Q: What does LDA give for a L12 Co₃Ta(1 1 1) slab [Pm3̄m, No. 221] (thickness t = 10.4 Å)?
A: The density of electronic states g(E) within roughly 0.2 eV on either side of the Fermi level is 1.448 states/eV per atom.

Task: estimate the r2SCAN result for a C₃Ta₂Zr(0 1 0) slab [Pmmn, No. 59] (thickness t = 4.6 Å).
Answer: density of electronic states g(E) within roughly 0.2 eV on either side of the Fermi level 0.318 states/eV per atom

Task: estimate the PBEsol result for a rhombohedral antimony(0001) slab (thickness t = 11.0 Å) (remark: doubtful: the k-mesh, or the interpolation on it, may be too coarse).
Answer: density of electronic states g(E) within roughly 0.2 eV on either side of the Fermi level 0.076 states/eV per atom

Q: What does PBE give for an AsCo₂I(112̄0) slab [P6̄m2, No. 187] (thickness t = 5.4 Å)?
A: The density of electronic states g(E) within roughly 0.2 eV on either side of the Fermi level is 0.822 states/eV per atom.

Task: estimate the LDA result for the (1 0 0) facet of TiSi (titanium monosilicide) [Cmmm, No. 65] (thickness t = 9.0 Å).
Answer: density of electronic states g(E) within roughly 0.2 eV on either side of the Fermi level 0.776 states/eV per atom

Q: What does PBE give for the (10-10) surface of Ti3CN2 [P-3m1] (5.2 Å film)?
A: The density of electronic states g(E) within roughly 0.2 eV on either side of the Fermi level is 0.522 states/eV per atom.

Q: What does PBE give for a GaPd₂Sb(1 0 0) slab [Pmn2₁, No. 31] (thickness t = 7.4 Å)?
A: The density of electronic states g(E) within roughly 0.2 eV on either side of the Fermi level is 0.445 states/eV per atom.

Task: estimate the LDA result for a HfN₃Zr₂(0 1 0) slab [Immm, No. 71] (thickness t = 9.1 Å).
Answer: density of electronic states g(E) within roughly 0.2 eV on either side of the Fermi level 0.425 states/eV per atom

Task: estimate the PBE result for HfTi₂ [C2/m, No. 12].
Answer: density of electronic states g(E) within roughly 0.2 eV on either side of the Fermi level 1.101 states/eV per atom

Q: What does PBE give for a slab cut parallel to the (112̄0) plane of MoC (molybdenum monocarbide) (slab thickness of about 7 Å)?
A: The density of electronic states g(E) within roughly 0.2 eV on either side of the Fermi level is 0.469 states/eV per atom.

Task: estimate the LDA result for AlNaSi [P4/nmm, No. 129].
Answer: density of electronic states g(E) within roughly 0.2 eV on either side of the Fermi level 0.149 states/eV per atom

Task: estimate the PBE result for a PdSi₂Ti(1 0 0) slab [Pmn2₁, No. 31] (thickness t = 9.8 Å).
Answer: density of electronic states g(E) within roughly 0.2 eV on either side of the Fermi level 0.459 states/eV per atom

Q: What does PBE+D3(BJ) give for a two-dimensional crystal of Nb₂NiS₅ [Cmcm, No. 63] (2-layer) (remark: doubtful)?
A: The density of electronic states g(E) within roughly 0.2 eV on either side of the Fermi level is 0.212 states/eV per atom.

Task: estimate the r2SCAN result for C₂TaV [P4/mmm, No. 123].
Answer: density of electronic states g(E) within roughly 0.2 eV on either side of the Fermi level 0.498 states/eV per atom and Fermi velocity averaged over the Fermi surface 5.280 10⁵ m/s

Task: estimate the r2SCAN result for a PdSeTe(0 1 0) slab [P2₁/c, No. 14] (thickness t = 9.6 Å).
Answer: density of electronic states g(E) within roughly 0.2 eV on either side of the Fermi level 0.559 states/eV per atom

Task: estimate the r²SCAN+rVV10 result for the (010) surface of TiCoNi2Al2 [Amm2] (8.1 Å film).
Answer: density of electronic states g(E) within roughly 0.2 eV on either side of the Fermi level 0.720 states/eV per atom

Task: estimate the PBE result for the (0 0 1) facet of Al (aluminum) (thickness t = 6.1 Å) (remark: doubtful).
Answer: density of electronic states g(E) within roughly 0.2 eV on either side of the Fermi level 0.394 states/eV per atom

Q: What does r2SCAN give for the (100) surface of NiPdSi2 [P21] (4.5 Å film)?
A: The density of electronic states g(E) within roughly 0.2 eV on either side of the Fermi level is 0.384 states/eV per atom.

Task: estimate the PBEsol result for an Al₂Cu(112̄0) slab [P3̄m1, No. 164] (thickness t = 5.7 Å) (remark: doubtful).
Answer: density of electronic states g(E) within roughly 0.2 eV on either side of the Fermi level 0.345 states/eV per atom

Task: estimate the PBE result for HfSn₂ [P6₂22, No. 180].
Answer: density of electronic states g(E) within roughly 0.2 eV on either side of the Fermi level 0.399 states/eV per atom

Task: estimate the WC result for a NbO₄Ti(0 1 0) slab [Cmmm, No. 65] (thickness t = 10.2 Å).
Answer: density of electronic states g(E) within roughly 0.2 eV on either side of the Fermi level 0.586 states/eV per atom

Q: What does LDA give for the (100) surface of V3B2 [P4/mbm] (11.4 Å film)?
A: The density of electronic states g(E) within roughly 0.2 eV on either side of the Fermi level is 0.641 states/eV per atom.

Q: What does LDA give for a CHfMoN(112̄0) slab [P3m1, No. 156] (thickness t = 7.4 Å)?
A: The density of electronic states g(E) within roughly 0.2 eV on either side of the Fermi level is 0.560 states/eV per atom.

Task: estimate the RPBE result for CuNb [P6₃/mmc, No. 194] (remark: doubtful).
Answer: density of electronic states g(E) within roughly 0.2 eV on either side of the Fermi level 0.594 states/eV per atom and Fermi velocity averaged over the Fermi surface 2.851 10⁵ m/s

Task: estimate the WC result for CoZn [P6₃/mmc, No. 194].
Answer: density of electronic states g(E) within roughly 0.2 eV on either side of the Fermi level 1.069 states/eV per atom, near-EF spin polarization -63.47 % and maximum spin magnetic moment on a single atom 1.410 μB

Q: What does PBE give for Al₃CoNiPt [P4mm, No. 99]?
A: The density of electronic states g(E) within roughly 0.2 eV on either side of the Fermi level is 0.499 states/eV per atom.

Task: estimate the PW91 result for an Al₂Si(101̄0) slab [P3̄m1, No. 164] (thickness t = 22.2 Å).
Answer: density of electronic states g(E) within roughly 0.2 eV on either side of the Fermi level 0.398 states/eV per atom

Task: estimate the PBE result for the (110) surface of ZrMoSi [Fmmm] (6.6 Å film).
Answer: density of electronic states g(E) within roughly 0.2 eV on either side of the Fermi level 1.124 states/eV per atom

Q: What does PBE+D3(BJ) give for 1T-titanium ditelluride?
A: The density of electronic states g(E) within roughly 0.2 eV on either side of the Fermi level is 0.472 states/eV per atom and the Fermi velocity averaged over the Fermi surface is 4.565 10⁵ m/s.

Task: estimate the PBE result for Pt (platinum).
Answer: density of electronic states g(E) within roughly 0.2 eV on either side of the Fermi level 1.875 states/eV per atom and Fermi velocity averaged over the Fermi surface 4.117 10⁵ m/s

Q: What does PBE give for C49 zirconium disilicide?
A: The density of electronic states g(E) within roughly 0.2 eV on either side of the Fermi level is 0.222 states/eV per atom.

Q: What does PBEsol give for CoAg [R-3m]?
A: The density of electronic states g(E) within roughly 0.2 eV on either side of the Fermi level is 1.119 states/eV per atom, the Fermi velocity averaged over the Fermi surface is 3.204 10⁵ m/s, the near-EF spin polarization is -74.29 % and the maximum spin magnetic moment on a single atom is 1.825 μB.